DFT results

compound & method & net spin moment [μB per atom] \\
\hline
C15 Laves phase BaPd$_2$ & r²SCAN & 0.00 \\